Formula & Case & Method & Remark & Energy of the activated complex relative to the reactant in the gas phase [eV] \\
\hline
the reaction CH3CH2CH3* → CH3CH2CH2* + H* on Mo(111) & - & RPBE//rev-vdW-DF2 & - & 0.95 \\
reaction Ru(cymene)(chd)* → Ru(cyclo[C(C(CH3)2)CHCHC(CH3)CHCH])(chd)* + H* on Ru(0001) precovered with 0.6 cymene per nm² & 1.59 nm² cell, chd: 1,3-cyclohexadiene, cymene: p-cymene & optB88-vdW//rev-vdW-DF2 & the same calculation in rev-vdW-DF2 missed its lab check on clean surfaces' barriers; any barrier to entering the layer is left out & -1.18 \\